DFT results

rock-salt NbC in Fm-3m, compare: mixture
functional: BEEF-vdW against the same mixture
reaction energy for formation from competing phases with the BEEF-vdW functional: 19 meV atom⁻¹

LaRuPO in P4/nmm
functional: r2SCAN meta-GGA
total magnetic moment per atom: 0.00 μB/atom

Ba2CaH6 in P-3m1
functional: r2SCAN meta-GGA
ρ_calc: 3.66 g cm⁻³
cohesive energy: 2.84 eV/atom

Na3Dy5Cl18 in P3, trigonal, element: Na, temperature: 600, vacancies: 2
functional: PET-OMat corrected by r2SCAN+rVV10, by classical dynamics
remark: an upper limit
log₁₀ of the sodium self-diffusion coefficient (or its upper limit) from molecular dynamics with a DFT-corrected interatomic potential at 600 K with 2% of Na sites vacant: -5.03 cm²/s
log σ_ion (or upper bound) for Na at T = 600 K and 2% Na-site vacancy concentration: -0.21 log₁₀ of S/cm